Simulation summary

With r²SCAN+U and HSE06, we obtain for K2MnNb6Cl18 (R-3) a ν of the strongest IR band of 336 1/cm, an intensity of the strongest IR band of 790 km/mol, an IR intensity summed over all modes of 4213 km/mol and a highest longitudinal-optic (LO) polar mode frequency of 350 1/cm.

Calculations on Na$_3$BiMg$_2$O$_6$ (C2/m, monoclinic) with r2SCAN meta-GGA yield a ν of the strongest IR band of 353 1/cm, an intensity of the strongest IR band of 1612 km/mol, an IR intensity summed over all modes of 5501 km/mol and a highest longitudinal-optic (LO) polar mode frequency of 617 1/cm.

With r2SCAN meta-GGA, we obtain for CaAgP (Pnma) a ν of the strongest IR band of 231 1/cm, an intensity of the strongest IR band of 438 km/mol, an IR intensity summed over all modes of 1303 km/mol and a highest longitudinal-optic (LO) polar mode frequency of 295 1/cm.

With r²SCAN+rVV10 and r²SCAN, we obtain for arsenic selenide (Pnma, orthorhombic) a ν of the strongest IR band of 92 1/cm, an intensity of the strongest IR band of 770 km/mol, an IR intensity summed over all modes of 2332 km/mol and a highest longitudinal-optic (LO) polar mode frequency of 281 1/cm.

With r²SCAN+rVV10 and r²SCAN, we obtain for gallium(II) chloride (Pnna, orthorhombic) a ν of the strongest IR band of 357 1/cm, an intensity of the strongest IR band of 104 km/mol, an IR intensity summed over all modes of 511 km/mol and a highest longitudinal-optic (LO) polar mode frequency of 394 1/cm.

Calculations on Ba2CuWO6 (I4/mmm) with r²SCAN and HSE06 yield a ν of the strongest IR band of 582 1/cm, an intensity of the strongest IR band of 3198 km/mol, an IR intensity summed over all modes of 11217 km/mol and a highest longitudinal-optic (LO) polar mode frequency of 745 1/cm.

Calculations on Bi$_2$Cu$_5$B$_4$O$_{14}$ (P$\bar{1}$, triclinic) with r²SCAN and HSE06 yield a ν of the strongest IR band of 1210 1/cm, an intensity of the strongest IR band of 5785 km/mol, an IR intensity summed over all modes of 20611 km/mol and a highest longitudinal-optic (LO) polar mode frequency of 1421 1/cm.

Calculations on SrAlON (Pca2$_1$, orthorhombic) with r2SCAN meta-GGA yield a ν of the strongest IR band of 715 1/cm, an intensity of the strongest IR band of 651 km/mol, an IR intensity summed over all modes of 3205 km/mol and a highest longitudinal-optic (LO) polar mode frequency of 851 1/cm.

Calculations on KNd2CuS4 (Cmcm) with r2SCAN meta-GGA yield a ν of the strongest IR band of 183 1/cm, an intensity of the strongest IR band of 1137 km/mol, an IR intensity summed over all modes of 3286 km/mol and a highest longitudinal-optic (LO) polar mode frequency of 326 1/cm.

Calculations on ZnBeTe$_2$ (Pmn2$_1$, orthorhombic) with r²SCAN+rVV10 and r²SCAN yield a ν of the strongest IR band of 415 1/cm, an intensity of the strongest IR band of 298 km/mol, an IR intensity summed over all modes of 1059 km/mol and a highest longitudinal-optic (LO) polar mode frequency of 487 1/cm.

With r²SCAN and HSE06, we obtain for Sr2GdCu2GaO7 (Ima2) a ν of the strongest IR band of 346 1/cm, an intensity of the strongest IR band of 809 km/mol, an IR intensity summed over all modes of 8049 km/mol and a highest longitudinal-optic (LO) polar mode frequency of 714 1/cm.

Calculations on SrCrSi4O10 (P4/ncc) with r²SCAN+U and HSE06 yield a ν of the strongest IR band of 1005 1/cm, an intensity of the strongest IR band of 2425 km/mol, an IR intensity summed over all modes of 12143 km/mol and a highest longitudinal-optic (LO) polar mode frequency of 1286 1/cm.

Calculations on MnGa2O4 (Fd-3m) with PBEsol+U yield a ν of the strongest IR band of 376 1/cm, an intensity of the strongest IR band of 2664 km/mol, an IR intensity summed over all modes of 4348 km/mol and a highest longitudinal-optic (LO) polar mode frequency of 639 1/cm.

With r²SCAN+rVV10 and r²SCAN, we obtain for ilmenite-type TlSbO$_3$ a ν of the strongest IR band of 496 1/cm, an intensity of the strongest IR band of 1069 km/mol, an IR intensity summed over all modes of 3259 km/mol and a highest longitudinal-optic (LO) polar mode frequency of 663 1/cm.

With r²SCAN+rVV10 and r²SCAN, we obtain for Ba$_2$SrTe$_3$ (Immm, orthorhombic) a ν of the strongest IR band of 108 1/cm, an intensity of the strongest IR band of 255 km/mol, an IR intensity summed over all modes of 882 km/mol and a highest longitudinal-optic (LO) polar mode frequency of 151 1/cm.

With r2SCAN meta-GGA, we obtain for alpha-PbO2-type GeO2 (Pbcn) a ν of the strongest IR band of 356 1/cm, an intensity of the strongest IR band of 533 km/mol, an IR intensity summed over all modes of 2529 km/mol and a highest longitudinal-optic (LO) polar mode frequency of 807 1/cm.

With r2SCAN meta-GGA, we obtain for Na2In2SiS6 (Cc) a ν of the strongest IR band of 522 1/cm, an intensity of the strongest IR band of 512 km/mol, an IR intensity summed over all modes of 3336 km/mol and a highest longitudinal-optic (LO) polar mode frequency of 556 1/cm.

With r²SCAN+rVV10 and r²SCAN, we obtain for cesium tetrabromothallate(III) (P2$_1$2$_1$2$_1$, orthorhombic) a ν of the strongest IR band of 185 1/cm, an intensity of the strongest IR band of 46.2 km/mol, an IR intensity summed over all modes of 334 km/mol and a highest longitudinal-optic (LO) polar mode frequency of 210 1/cm.

With r2SCAN meta-GGA, we obtain for YRhTeO6 (P-31c) a ν of the strongest IR band of 481 1/cm, an intensity of the strongest IR band of 2549 km/mol, an IR intensity summed over all modes of 6102 km/mol and a highest longitudinal-optic (LO) polar mode frequency of 714 1/cm.

With r2SCAN meta-GGA, we obtain for AgBiMo4O14 (I4) a ν of the strongest IR band of 787 1/cm, an intensity of the strongest IR band of 6788 km/mol, an IR intensity summed over all modes of 19367 km/mol and a highest longitudinal-optic (LO) polar mode frequency of 988 1/cm.

With r²SCAN+rVV10 and r²SCAN, we obtain for InGaCl$_4$ (Pnma, orthorhombic) a ν of the strongest IR band of 357 1/cm, an intensity of the strongest IR band of 225 km/mol, an IR intensity summed over all modes of 907 km/mol and a highest longitudinal-optic (LO) polar mode frequency of 396 1/cm.

Calculations on W(PO$_4$)F (C2/c, monoclinic) with r²SCAN+U and HSE06 yield a ν of the strongest IR band of 1021 1/cm, an intensity of the strongest IR band of 2232 km/mol, an IR intensity summed over all modes of 7386 km/mol and a highest longitudinal-optic (LO) polar mode frequency of 1206 1/cm.

With r²SCAN+rVV10 and r²SCAN, we obtain for zirconium tungsten molybdate (P3m1, trigonal) a ν of the strongest IR band of 756 1/cm, an intensity of the strongest IR band of 7702 km/mol, an IR intensity summed over all modes of 14471 km/mol and a highest longitudinal-optic (LO) polar mode frequency of 1039 1/cm.

Calculations on MgSb$_4$Te$_7$ (P$\bar{3}$m1, trigonal) with r²SCAN+rVV10 and r²SCAN yield a ν of the strongest IR band of 60 1/cm, an intensity of the strongest IR band of 3443 km/mol, an IR intensity summed over all modes of 9893 km/mol and a highest longitudinal-optic (LO) polar mode frequency of 241 1/cm.

Calculations on Cs$_2$CrF$_6$ (Fm$\bar{3}$m, cubic) with r²SCAN+U and HSE06 yield a ν of the strongest IR band of 600 1/cm, an intensity of the strongest IR band of 1523 km/mol, an IR intensity summed over all modes of 1886 km/mol and a highest longitudinal-optic (LO) polar mode frequency of 655 1/cm.

Calculations on Na$_5$Dy$_4$Si$_4$O$_{16}$F (I$\bar{4}$, tetragonal) with r2SCAN meta-GGA yield a ν of the strongest IR band of 933 1/cm, an intensity of the strongest IR band of 3418 km/mol, an IR intensity summed over all modes of 17472 km/mol and a highest longitudinal-optic (LO) polar mode frequency of 1039 1/cm.

Calculations on beta-silylpotassium (Pnma, orthorhombic) with r2SCAN meta-GGA yield a ν of the strongest IR band of 1866 1/cm, an intensity of the strongest IR band of 1466 km/mol, an IR intensity summed over all modes of 4085 km/mol and a highest longitudinal-optic (LO) polar mode frequency of 2000 1/cm.

Calculations on Al$_4$SbAs$_3$ (P$\bar{4}$3m, cubic) with r²SCAN+rVV10 and r²SCAN yield a ν of the strongest IR band of 347 1/cm, an intensity of the strongest IR band of 2408 km/mol, an IR intensity summed over all modes of 2566 km/mol and a highest longitudinal-optic (LO) polar mode frequency of 381 1/cm.

Calculations on Ni$_3$Sb$_4$O$_6$F$_6$ (I$\bar{4}$3m, cubic) with r²SCAN+U and HSE06 yield a ν of the strongest IR band of 721 1/cm, an intensity of the strongest IR band of 3484 km/mol, an IR intensity summed over all modes of 8734 km/mol and a highest longitudinal-optic (LO) polar mode frequency of 775 1/cm.

Calculations on AgGaTeSe (I212121) with r²SCAN+rVV10 and r²SCAN yield a ν of the strongest IR band of 224 1/cm, an intensity of the strongest IR band of 146 km/mol, an IR intensity summed over all modes of 600 km/mol and a highest longitudinal-optic (LO) polar mode frequency of 248 1/cm.

Calculations on MgAl2Cl8 (C2/c) with r²SCAN+rVV10 and r²SCAN yield a ν of the strongest IR band of 473 1/cm, an intensity of the strongest IR band of 493 km/mol, an IR intensity summed over all modes of 2377 km/mol and a highest longitudinal-optic (LO) polar mode frequency of 577 1/cm.

Calculations on YScO2S (P4mm) with r2SCAN meta-GGA yield a ν of the strongest IR band of 382 1/cm, an intensity of the strongest IR band of 2201 km/mol, an IR intensity summed over all modes of 4398 km/mol and a highest longitudinal-optic (LO) polar mode frequency of 652 1/cm.